DFT results

revTPSS run on caesium lead bromide in I4/mcm, +1.6% (110) biaxial strain finished: theoretical electronic band gap = 2.00 eV
DSH run on CaPdO3 in P63mc, on the lattice of BaPdO3 finished: theoretical electronic band gap = 4.93 eV
HSE06 run on InTaSe4 in P2/c, ε_[100] = +2%, uniaxial finished: theoretical electronic band gap = 0.27 eV
HISS+SOC run on FrK3I4 in Cmmm finished: theoretical electronic band gap = 4.69 eV
HSE12s run on ScMnNiRh in Pmmm finished: theoretical electronic band gap = 0.00 eV
optB88-vdW run on ordered In0.25Ga0.25Al0.5Sb0.75As0.25 in Cm finished: theoretical electronic band gap = 0.49 eV
LDA run on In5Al2As5Sb2 in R3m finished: theoretical electronic band gap = 0.00 eV
PBEsol run on Ag2ZnSiSe4 in I-42m, constrained to the Ag2ZnSiS4 lattice finished: theoretical electronic band gap = 0.83 eV
LDA run on zinc metagermanate in Amm2, ε_[010] = +1%, uniaxial finished: theoretical electronic band gap = 1.45 eV
vdW-DF2 run on MnPtO3 in R-3 finished: theoretical electronic band gap = 0.85 eV
PBEsol run on Na2GeBr4 in Cmmm, constrained to the Na2SnBr4 lattice finished: theoretical electronic band gap = 2.48 eV
PBEsol+SOC run on Mg4RhAg in P4/mmm finished: theoretical electronic band gap = 0.00 eV